Computed values

When a CuGaP2S6 monolayer isostructural with monolayer CuInP2S6 (uniform polarization reversal at fixed lattice, starting with the dipole pointing up, s is the path length over all atoms) is calculated with r2SCAN+rVV10 (remark: not checked against measurements), the vertical position of the mobile cation relative to the layer centre (positive up) at s = 0.27 Å is 1.06 angstrom, the vertical position of the mobile cation relative to the layer centre (positive up) at s = 0.54 Å is 0.80 angstrom, the vertical position of the mobile cation relative to the layer centre (positive up) at s = 0.81 Å is 0.53 angstrom, the vertical position of the mobile cation relative to the layer centre (positive up) at s = 1.05 Å is 0.30 angstrom and the vertical position of the mobile cation relative to the layer centre (positive up) at s = 1.35 Å is 0.00 angstrom.